Simulation summary

At the r²SCAN with HSE06 band edges level, a niobium dopant on a gallium site in ZB GaAs (remark: such peaks were too low in GaN) shows a peak emission energy E$_{em}$ for electron capture at charge +1 (if radiative) of 0.93 eV.